Computed values

crystal & space group & system & theory & remark & result \\
\hline
monoclinic HfO2 & P2_1/c, No. 14 & Ru_i center, charge +2, spin 1, about Ci symmetry, nucleus: O with 4 Hf at 2.18 to 2.29 Å, 2.64 Å from the atom with the most spin, mean of 2 alike & DD-PBE0 on HSE06 geometries & the ground state is unsure; the sign means little, as η is near 1 & oxygen-17 quadrupole coupling constant (QCC) 1.34 MHz \\
amorphous InGaZnO4 with 6.9 OH per nm² & - & surface Ga atom (bonded to 4 O, and to N of the adsorbate; 2.3 Å below the adsorbate-free surface's top heavy atom) beside intact adsorbed NH3, coverage 0.86 per nm² & r2SCAN on r2SCAN+rVV10 geometries & one small patch, and a learned potential made the glass; the surface is metastable, as it has a lower form & Bader effective charge of gallium in the ground state 1.92 e; q_Bader(Ga) with the core hole (hole charge included) 2.30 e \\
acetic acid adsorbed on hydroxylated hexagonal La2O3(0001), with 10.0 OH per nm² & - & coverage 0.83 per nm², intact & HSE06-D3//r2SCAN+rVV10 & not checked against measurements; one of several forms of this termination; the surface is metastable, as it has a lower form; at best metastable, as a reacted form is lower in r2SCAN+rVV10; a bond of the surface opens & adsorption energy, defined as E(adsorbate/surface) − E(surface) − E(free adsorbate) -0.86 eV \\
isolated neutral Na–Hg atom pair & - & lowest electronic state found, spin-unrestricted & scalar-relativistic r2SCAN & - & net number of unpaired electrons at 1.2 Å 1; net number of unpaired electrons at 1.3 Å 1; net number of unpaired electrons at 1.4 Å 1; net number of unpaired electrons at 1.5 Å 1; net number of unpaired electrons at 1.6 Å 1; net number of unpaired electrons at 1.8 Å 1 \\
clean Cu(111) surface & - & reaction HfCp2Cl2 → Hf(C5H5)2Cl* + Cl* (HfCp2Cl2 = dichlorobis(cyclopentadienyl)hafnium) at a full inhibitor layer of acetylacetone (enol) (bound by Hacac → C5H7O2* + ½ H2; 2.7 per nm²), less one molecule per cell,, 1.48 nm² cell, gas at 10 Pa & transition-state theory on optB88-vdW//r2SCAN+rVV10 & not checked against measurements; a lower path may exist; the inhibitors move aside, over an unknown barrier; the product can fall back, so it assumes a further step that takes 1 s; with estimated vibrations & base-10 logarithm of the per-site net rate in s⁻¹ at 150 °C, assuming no competing reactions -9.5; base-10 logarithm of the per-site net rate in s⁻¹ at 250 °C, assuming no competing reactions -10.2; base-10 logarithm of the per-site net rate in s⁻¹ at 350 °C, assuming no competing reactions -10.7 \\
β-Si3N4(0001) with 6.0 NH2 and 6.0 NH per nm² & - & recoil ejection of NH from the surface, kick along the outward normal to the group NH as a whole, which has 2 N-Si bonds to the surface and whose N lies 2.35 Å below the highest atom, 1.50 nm² cell at 0 K, one trajectory after a recoil of 11.26 eV & r2SCAN molecular dynamics & - & upward displacement of the NH after 4.62 fs 0.54 Å; upward displacement of the NH after 10.01 fs 1.06 Å; upward displacement of the NH after 16.68 fs 1.55 Å; upward displacement of the NH after 25.04 fs 2.02 Å; upward displacement of the NH after 35.51 fs 2.51 Å; upward displacement of the NH after 50.56 fs 3.04 Å \\
wurtzite ZnO & P63mc & interstitial C & DFT (r2SCAN) & the spin is unsure; a lower state may be missing & number of unpaired spins in charge state +4 0.0; number of unpaired spins in charge state +2 0.0; number of unpaired spins in charge state +1 1; on-site magnetic moment of C in the +1 charge state, integrated over the PAW sphere 0.24 μ_B \\
rock salt AlN whose anion sites are 6.25% O and whose cation sites are 2.08% vacant, the vacancies compensating the O & - & stress-free, Al47N45O3 cell & DFT (PBEsol) & not checked against measurements & cell length a 4.042 Å \\
I41/amd TiO2 (anatase) as a freestanding (001) slab 2 cation layers thick & - & bare & r2SCAN+rVV10 & this method missed its lab check & percent change in the distance between cation planes 1 and 2 with respect to the bulk (counting inward from each surface and averaging the two) -5.3 % \\
gas-phase dissociative electron attachment e⁻ + AlMe(NH2)2 → AlMe(NH2)⁻ + NH2 & - & - & CCSD(T)//ωB97X-D3(BJ) & not checked against measurements & thermodynamic threshold energy at 0 K 3.62 eV \\
the aqueous cleavage of the Si-N bond of Si(OH)3-NH2 (a cluster model of silicon nitride) by OH⁻ & - & 4 further explicit waters, etchant at 1 mol/L, associative path & ωB97M-V/C-PCM//B3LYP-D4 & this method missed its lab check; ωB97M-V's Si-N barriers are far below those from measured etch rates & overall free-energy barrier ΔG‡ (25 °C, largest climb from the reactants or any earlier minimum) 47.7 kJ mol⁻¹; log₁₀(k_TST/s⁻¹) per bond (25 °C, [etchant] = 1 M) 4.4 \\
Ti–N bond cleavage in Ti(OH)3-NHTi(OH)3 (a cluster model of an oxidized titanium nitride surface) by HCl in aqueous solution & - & 3 further explicit waters, etchant at 1 mol/L, its parts already together, a path on which the metal first binds the new group & LC-ωPBE-D3(BJ)/SMD//B3LYP-D4 & this method missed its lab check; the metal has fewer neighbors than in many solids, so may react far more easily than its film; the metal may hold too few waters; ωB97M-V's barriers on metals are below measured ones; forms with a further bridge, which can be much lower, were left out & overall free-energy barrier ΔG‡ (25 °C, largest climb from the reactants or any earlier minimum) 32.6 kJ mol⁻¹; lg(k/s⁻¹) per bond from Eyring theory at 25 °C and c(preassociated etchant) = 1 mol/L 7.1 \\
Rh & Fm-3m, No. 225 & loosely packed step along the [11-2] direction on the (111) facet, unreconstructed, one layer high, from the vicinal (243) surface with terraces 8.0 Å wide & r2SCAN+rVV10 on rescaled PBEsol geometries & run without spin, though a magnetic state lies lower; such dipoles came out smaller than the few measured ones & step dipole moment per repeat unit (positive when it reduces the work function) 0.382 D \\
adsorbed AlH2I on Al-terminated θ-CuAl2(001) & - & - & RPBE//rev-vdW-DF2 & the same calculation in rev-vdW-DF2 missed its lab check on binding energies & ΔG_ads (harmonic approximation, 200 °C, 10 Pa) 0.02 eV; ΔG_ads (harmonic approximation, 300 °C, 10 Pa) 0.29 eV; ΔG_ads (harmonic approximation, 400 °C, 10 Pa) 0.55 eV \\
surface-bound CHC on the mixed Hf/N-terminated (100) plane of HfN & - & 1.03 nm² cell & optB88-vdW//rev-vdW-DF2 & not checked against measurements; the program warned about an electronic state & average formation energy per adsorbate at a coverage of 1.0 nm⁻², relative to gas-phase CH4 and H2 2.90 eV; average formation energy per adsorbate at a coverage of 7.8 nm⁻², relative to gas-phase CH4 and H2 3.13 eV \\
TaC & Fm-3m, No. 225 & Si impurity, rich limits set by the pure elements or spontaneous vacancies, ignoring other compounds & DFT (r2SCAN) & this method missed its lab check; this route is in doubt & activation energy for Ta-vacancy-mediated diffusion at equilibrium under Ta-rich conditions, referenced to the most stable site 6.77 eV; C-rich equilibrium activation enthalpy of diffusion via V_Ta, with its most stable site as the zero of energy 6.14 eV \\
Re_W in free-standing monolayer 2H-WSe2 & - & - & dielectric-dependent range-separated hybrid r2SCAN & - & most stable charge state for EF at midgap 1 e; highest stable charge state 1 e; lower limit of the stable charge-state range -1 e \\
gaseous SnH3F & - & name: fluorotrihydridotin & r2SCAN-D4//ωB97X-D3(BJ) & not checked against measurements & vertical IP 11.49 eV; adiabatic IP (cation undergoes rearrangement) 9.13 eV; adiabatic EA 0.34 eV; vertical detachment energy of the anion 1.89 eV \\
Fd-3m Si_(1−x)Ga_x with x = 1.85% (9.2×10²⁰ substitutional Ga atoms per cm³) & - & periodic array of neutral dopants, at the undoped r2SCAN lattice, site symmetry -43m & DFT (r2SCAN) & not checked against measurements & mean nearest-neighbour distance of gallium 2.379 Å; displacement of the Ga atom from its ideal lattice site 0.00 Å; mean nearest-neighbour distance at the substitution site in the pristine host 2.357 Å \\
NiSi2 & Fm-3m, No. 225 & Pt_i center & LAK + defect scattering theory & not checked against measurements; the real crystal may never be dilute in its defects & residual resistivity increase per at.% of defects, dilute limit 25.3 μΩ cm per at.% \\
pyrrole adsorbed on bare Si(100), with buckled dimers (p(2×2)) & - & coverage 0.85 per nm², intact & r2SCAN+rVV10 & this method missed its lab check & adsorption energy, defined as E(adsorbate/surface) − E(surface) − E(free adsorbate) -1.89 eV \\
aqueous conversion of [TaO(H3SiO4)(OH)3(H2O)]⁻ (distorted octahedral, singlet, ligand bound by 1 O, protonated at O ×3) to [TaO(H3SiO4)(OH)3]⁻ (square pyramidal, singlet, ligand bound by 1 O, protonated at O ×3) & - & balanced by liquid water; ligand, in any protonation state: silicate & PBE0-D3(BJ)/SMD//B3LYP-D4 with no outer waters & not checked against measurements & standard Gibbs energy change at 25 °C -0.9 kJ mol⁻¹ \\
low quartz (SiO2) & - & Os_Si center, charge +1, spin 1/2, about C2 symmetry, nucleus: Si with 4 O at 1.59 to 1.67 Å, 3.18 Å from the atom with the most spin, mean of 2 alike & PBEsol on HSE06 geometries & - & atomic spin population (Voronoi partitioning) 0.004 electrons \\
InHF + H⁺ + 2e⁻ channel in the electron ionization of gas-phase InH2F & - & - & r2SCAN-D4//ωB97X-D3(BJ) & not checked against measurements & thermodynamic threshold energy at 0 K 16.40 eV \\